{"formula": "F at the Σ7 (321)[-111] symmetric tilt grain boundary in bcc Mo", "case": "one solute atom per 0.93 nm²", "xc": "RPBE", "remark": "the same calculation in r2SCAN missed its lab check", "E_seg at the most favorable segregation site, relative to a substitutional site in bulk Mo (negative if bound) [eV]": -2.40}